Compound & Space group & System & Method & Remark & Result \\
\hline
Ti₆GeSi₂ & P31m, no. 157 & - & AM05 & - & density of states within about 0.4 eV of the Fermi level 0.711 states/eV per atom \\
Ni3In7 & Im-3m & - & r2SCAN+rVV10+SOC & - & density of states within about 0.4 eV of the Fermi level 0.275 states/eV per atom \\
ordered Hf₀.₅Ti₀.₅VSe₄ & - & neutral Hf-on-vanadium antisite defect in a sheet, 36-atom cell & DFT (PBEsol) & doubtful & density of states within about 0.4 eV of the Fermi level 0.478 states/eV per atom; largest spin moment on one atom 0.898 μB \\
Sc₂NiAl & Pmm2, no. 25 & neutral Ni-site vacancy, 32-atom cell & hybrid DFT (HSE06) & - & density of states within about 0.4 eV of the Fermi level 0.419 states/eV per atom \\